Simulation summary

PBE0-D3(BJ)/SMD//B3LYP-D4 with 12 explicit outer waters predicts that the aqueous half-reaction [WOF5]⁻ + e⁻ ⇌ [WOF5]²⁻ (remark: the method's mean absolute error on like measurements is 0.19 V) has a standard reduction potential vs SHE of -0.15 V.
r2SCAN-D4/SMD//B3LYP-D4 gives Si-N bond cleavage in Si(NHSiH3)2F-NHSiH3 (silicon nitride cluster model) by CH3COOH in water (3 extra explicit H2O, [etchant] = 1 M, associative pathway) (remark: this method missed its lab check; ωB97M-V's Si-N barriers are far below those from measured etch rates) a Gibbs energy barrier at 25 °C (largest rise from the reactants or any minimum reached first) of 50.8 kJ/mol and a log10 of the Eyring rate per bond in s⁻¹ (25 °C, 1 mol/L of etchant) of 3.9.
G0W0@ωB97X-D3(BJ)//ωB97X-D3(BJ) gives gaseous V(O)Me (name: methyloxovanadium) (remark: not checked against measurements) a binding energy of occupied level 7 (counted from the highest, with levels of like energy grouped) of 13.4 eV, a binding energy of occupied level 8 (counted from the highest, with levels of like energy grouped) of 13.4 eV, a binding energy of occupied level 9 (counted from the highest, with levels of like energy grouped) of 21.2 eV and a binding energy of occupied level 10 (counted from the highest, with levels of like energy grouped) of 27.0 eV.
r2SCAN on r2SCAN+rVV10 geometries gives intact adsorbed AlMe3 on AlN(10-10) surface with every topmost Al capped by one OH and every topmost N by one H (surface coverage 1.08 nm⁻²) (remark: the surface is metastable, as it has a lower form) a shift of the vacuum level by the adsorbate (relative to the adsorbate-free surface) of 0.83 eV.
r2SCAN predicts that interstitial Cl in PtAl2 (Fm-3m) (most stable site, Cl takes a site of Pt and pushes that atom out, Cl next to 8 Al, host Pt displaced off the lattice sites, Cl taken from Cl2 gas) (remark: not checked against measurements; the lowest interstitial has a host atom off its site, which may take a high barrier to reach; in the undisturbed crystal it would dissolve less, bind to vacancies much more strongly and perhaps move faster) has a solution energy (without zero-point energy) of 0.40 eV and a solution energy (with zero-point energy) of 0.40 eV.
HSE06 gives nickel at the silicon position in sinoite (disilicon dinitride oxide) (charge -2, spin 1, about C1 symmetry, nucleus: Ni with 1 O at 1.88 Å and 3 N at 1.93 to 1.96 Å, part of the defect and with the most spin) (remark: transition-metal guests' couplings missed their lab check; the orbital term is left out, and may be large) an axial ⁶¹Ni hyperfine coupling b (A∥ = a + 2b) of 10.5 MHz.
PBEsol on r2SCAN geometries gives Ta on Nb's site in NbSi2 (P6222) (remark: not checked against measurements) a solution energy (against bulk Ta and bulk Nb) of 0.22 eV.
r2SCAN gives C diffusion along the Σ9 (114)[1-10] symmetric tilt grain boundary in bcc Mo (remark: this method missed its lab check) an energy of the substitutional C above the most stable state of C there of 2.40 eV and an energy of the interstitial C above the most stable state of C there of 0.00 eV.
PBEsol on rescaled r2SCAN geometries gives a free-standing [100] nanowire (d = 0.94 nm) of zirconium trialuminide (Al3Zr) (I4/mmm) (D0₂₃-type, 16 atoms per period along the axis, Al12Zr4) (remark: its moments gain little, and may vanish with more k-points) a largest atomic magnetic moment of 0.07 μB, a lowest atomic magnetic moment (negative if opposed to the largest) of 0.00 μB and a net sum of the atomic magnetic moments (per 16-atom cell) of 0.22 μB.
harmonic transition-state theory on rev-vdW-DF2 predicts that the reaction CHOH* → HCO* + H* on Si-terminated Mo5Si3(110) (remark: this method missed its lab check on barriers) has a log10 of the forward rate constant in s⁻¹ (200 °C) of 6.4, a log10 of the forward rate constant in s⁻¹ (300 °C) of 7.6, a log10 of the forward rate constant in s⁻¹ (400 °C) of 8.4 and a log10 of the backward rate constant in s⁻¹ (300 °C, per site at unit coverages) of 0.3.
HSE06 predicts that Ba on Ge's site in cristobalite-like GeSe2 (I-42d) (remark: a charge may not be stable; the host's gap may be too narrow) has a transition level above valence band (+2/+1) of 0.61 eV, a transition level below conduction band (+2/+1) of 1.83 eV, a transition level above valence band (+1/0) of 0.70 eV and a transition level below conduction band (+1/0) of 1.75 eV.
r2SCAN-D4/SMD//B3LYP-D4 with 12 explicit outer waters predicts that the formation of neutral [Sc(C4H3O6)(H2O)4] and H⁺ from the [Sc(C4H4O6)(H2O)4]⁺ cation in water (ligand, in any protonation state: L-tartrate) (remark: the same calculation in ωB97M-V/SMD missed its lab check; the method's mean absolute error on like measurements is 2.6 log units) has a pKa at 25 °C of 1.0.
ωB97M-V/SMD//B3LYP-D4 gives reaction of aqueous HF2⁻ with Sn(OH)3–OGa(OH)2(H2O) breaking the Sn–O bond (cluster model of an oxide of In, Ga, Zn or Sn, e.g. IGZO or ITO) (with 3 extra explicit water molecules and 1 M etchant, route where the new group first attaches to the metal) (remark: this method missed its lab check; includes the metal's uptake of water; the metal may hold too few waters; forms with a further bridge, which can be much lower, were left out) an electronic energy of the reactant complex relative to the separated reactants of -151.2 kJ/mol and an electronic energy of the first transition state relative to the separated reactants (Sn-F forms and H transfer) of -118.4 kJ/mol.
r2SCAN+rVV10 predicts that the band of the C-C stretch of CH3 bonded to C (2 modes per cell) at the reacting site after the step ZnEt2 → ZnEt* + Et* on Ru(0001) + 1/4 ML O (hcp hollows, 2×2) (1.0 nm² per periodic cell) (remark: such values missed their lab check in r2SCAN+rVV10; the product may have lower forms) has a harmonic wavenumber (intensity-weighted mean) of 1010 cm-1.
HISS predicts that boron at the silicon position in hafnium silicate (HfSiO4) (I4_1/amd) (M_tot = 2 μ_B at q = +1, M_tot = 1 μ_B at q = 0) (remark: the same atoms are lower as another defect; such values missed their lab check) has a relaxation energy (charge +1, from the geometry of charge 0) of 1.58 eV, a Huang Rhys factor (charge +1, from the geometry of charge 0) of 36, an effective phonon energy (charge +1, along the +1/0 configuration coordinate) of 38 meV, a relaxation energy (charge 0, from the geometry of charge +1) of 1.66 eV, a Huang Rhys factor (charge 0, from the geometry of charge +1) of 43 and an effective phonon energy (charge 0, along the +1/0 configuration coordinate) of 34 meV.
HSE06 gives the sulfur-sulfur pair (S_O–S_O) in α-quartz silica (P3_221) (charge +1, spin 1/2, about C2 symmetry, nucleus: O with 2 Si at 1.59 to 1.63 Å, 3.17 Å from the atom with the most spin, mean of 2 alike) an isotropic ¹⁷O hyperfine coupling a of -0.61 MHz, an axial ¹⁷O hyperfine coupling b (A∥ = a + 2b) of -0.86 MHz, a quadrupole coupling eQVzz/h of ¹⁷O of -5.41 MHz, a field-gradient asymmetry η of 0.11, a net spin on the atom (in its Voronoi cell) of 0.004 electrons and a net p spin on the atom (in its PAW sphere) of 0.003 electrons.
HSE06 predicts that Ba on Hf's site next to a vacancy of O in monoclinic HfO2 (P21/c) (on the O site with 3 Hf neighbours at a mean 2.08 Å, net spin 0 μB at charge 0 and 1 μB at charge -1) (remark: the host also self-traps holes; such values missed their lab check) has an emission width at 0 K (hole capture at charge -1) of 0.50 eV.
harmonic transition-state theory on r2SCAN+rVV10//rev-vdW-DF2 predicts that the reaction Ni(EtCp)2* → Ni(cyclo[C(CHCH3)CHCHCHCH])(EtCp)* + H* on Al/Ni-terminated NiAl(110) precovered with 2.4 (EtCp) per nm² (slab cell with a surface area of 1.64 nm²) (remark: the same calculation in rev-vdW-DF2 missed its lab check on clean surfaces' barriers; the barrier may be too high, as the path starts above the reactants' lowest state; the layer rearranges into a higher form than its reference, and a lower one may exist; the search may have missed a lower arrangement of the layer; may be too fast, as any rise to the separated fragments isn't counted) has a log10 of the forward rate constant in s⁻¹ (200 °C) of -3.0, a log10 of the forward rate constant in s⁻¹ (300 °C) of -0.3, a log10 of the forward rate constant in s⁻¹ (400 °C) of 1.5 and a log10 of the reaction probability per collision from the gas (300 °C, if the layer doesn't block it) of -11.4.
HSE06 on r2SCAN geometries gives an O atom (bonded to 1 In and 2 Ga; 3.01 Å from the defect) at an O vacancy holding one H (charge -1; as H on metal; the missing O was bonded to 3 In and 1 Ga; nearest metals In at 1.9 Å, Ga at 2.1 Å, In at 2.1 Å, In at 2.6 Å and In at 3.3 Å) in amorphous In-Ga oxide (In:Ga = 2:1) (remark: such values missed their lab check; a learned potential made the glass; the structure isn't a minimum in HSE06; it may ionize in a larger cell; metals trap two of the electrons, and in HSE06 such forms are almost never as stable as charge +1) a quadrupole coupling C_Q of ¹⁷O of 6.43 MHz.
r2SCAN gives amorphous Ni50Ta50 with one Ta atom replaced by Nb (mean value over the sites sampled) (remark: a learned potential made the glass) a Bader charge of Nb of 0.57 e, a Bader volume of Nb of 14.9 Å³, a magnetic moment of Nb of 0 μB and a distance from Nb to its nearest atom of 2.48 Å.
r2SCAN+rVV10 gives the band of the symmetric C-H stretch of CH3 bonded to C (the higher in wavenumber of 2 such; one mode per cell) at the reacting site before the step ZnEt* → Zn* + Et* (earlier: ZnEt2 dissociates at its bond to Et) on Ir(111) with no preadsorbed species (1.0 nm² per periodic cell) (remark: noisy force constants) a Cartesian force constant between the bond's two atoms (along the bond) of 28.8 eV/Å².
PBE0-D3(BJ) on r2SCAN+rVV10 geometries gives the reaction Ge-S + H2 → Ge-H + H-S of one molecule with one Ge-S bond in a-GeS2 (breaking one 2.33 Å bond, chosen for its low saddle-point energy, between an attacked Ge with 4 S ligands and a leaving S linking 3 Ge at 76° and 81° to the bond) (remark: not checked against measurements; a learned potential made the glass) an energy of the molecule beside the bond before it reacts (relative to the free gas and the empty glass) of -0.08 eV.
LAK on r2SCAN geometries predicts that a Ga atom (bonded to 4 O; 3.39 Å from the defect) at an O vacancy (charge 0; the missing O was bonded to 2 Ga and 1 Zn; nearest metals Zn at 1.4 Å, Ga at 1.7 Å, Ga at 3.0 Å, Ga at 3.1 Å and Ga at 3.4 Å) in amorphous ternary oxide containing gallium and zinc in a mole ratio of 1 to 1 (remark: such values missed their lab check; a learned potential made the glass; the sign means little, as η is near 1) has a quadrupole coupling C_Q of ⁷¹Ga of 18.6 MHz.
r2SCAN ΔSCF on r2SCAN+rVV10 geometries predicts that an O atom (bonded to H, and to Si of the surface) of intact adsorbed OH on Si(100)-(2×1) with two H atoms per dimer, one at each end (surface coverage 0.85 nm⁻²) (remark: its lab check passed, but had no case like this; a bond of the surface opens) has a core-level O 1s binding energy (from the vacuum level of the adsorbate-free surface, calibrated to one measured line) of 536.84 eV.
RPBE//rev-vdW-DF2 gives SiCl2I* → SiCl2* + I* on Si-terminated HfSi(210) (b < c < a) (remark: not checked against measurements) a reaction energy (each species adsorbed separately) of -0.14 eV.
r2SCAN predicts that palladium at the tantalum position in B-tantalum pentoxide (C2/c) (remark: the spin is unsure) has a unpaired electrons (charge +2) of 3, a unpaired electrons (charge +1) of 2, a unpaired electrons (charge 0) of 1, a unpaired electrons (charge -1) of 0.0, a unpaired electrons (charge -2) of 1 and a unpaired electrons (charge -3) of 2.
r2SCAN gives iridium at the gallium position in gallium phosphide (GaP) (charge +2, atom: P with 1 Ir at 2.27 Å and 3 Ga at 2.43 Å, 2.3 Å from the defect) a Bader charge of P (ground state) of -0.43 e and a change in the Bader charge of P (from the perfect crystal) of 0.37 e.
B2GP-PLYP-D3(BJ)//ωB97X-D3(BJ) gives the gas-phase dissociative ionization e⁻ + ZrF3(NMe2) → ZrF3 + NMe2⁺ (rearranged) + 2 e⁻ (remark: not checked against measurements) a thermochemical threshold energy at 0 K of 9.69 eV.
r2SCAN gives an In atom (bonded to 5 O; 2.97 Å from the defect) at interstitial H (charge -1; as H on metal; nearest metals In at 1.8 Å, In at 2.2 Å, In at 2.8 Å, In at 3.0 Å and In at 3.3 Å) in amorphous ternary oxide containing indium and zinc in a mole ratio of 5 to 1 (remark: not checked against measurements; a learned potential made the glass; the structure isn't a minimum in HSE06; usually not the lowest form at this charge; without the cell's charged background, about 0.2 eV higher per unit of positive charge; with the core hole its sign may differ) an initial-state In 1s binding-energy shift (relative to its element's mean in the defect-free film) of -0.08 eV and an initial-state In 1s binding-energy shift (relative to the same atom without the defect) of -0.01 eV.
PBE0-D3(BJ)/SMD//B3LYP-D4 gives Si-Ge bond oxidation in SiGe (modeled as a Si(OH)3-Ge(SiH3)3 cluster) by peracetic acid (PAA) in aqueous solution (stepwise oxidation mechanism, 3 additional explicit waters, etchant concentration 1 mol/L) (remark: this method missed its lab check) a Gibbs energy of the reactant complex relative to the separated reactants (25 °C) of 11.5 kJ/mol, a Gibbs energy of the first transition state relative to the separated reactants (Si-O forms and H transfer, 25 °C) of 70.7 kJ/mol, a Gibbs energy of the intermediate relative to the separated reactants (adduct, 25 °C) of 56.3 kJ/mol, a Gibbs energy of the second transition state relative to the separated reactants (Ge-O forms, Si-Ge breaks and O-O breaks, 25 °C) of 61.2 kJ/mol and a Gibbs energy of the product complex relative to the separated reactants (25 °C) of -424.7 kJ/mol.
r2SCAN predicts that chromium at the cadmium position in cadmium telluride (CdTe) (M_tot = 3 μ_B at q = +1, M_tot = 4 μ_B at q = 0) (remark: such values missed their lab check) has an emission width at 0 K (electron capture at charge +1) of 0.09 eV.
r2SCAN+rVV10//rev-vdW-DF2 predicts that solid Fe(C13H21)(P5) (C13H21 has SMILES CC(C)(C)c1cc[c-](C(C)(C)C)c1) (molecular crystal, space group Pca21, 4 formula units per primitive cell, an ordered model of a disordered crystal) (remark: the same calculation in rev-vdW-DF2 missed its lab check on differences between like compounds) has a static sublimation energy (no vibrations) of 123.3 kJ/mol and a sublimation enthalpy at 298 K (estimated as the static energy minus 2RT) of 118.4 kJ/mol.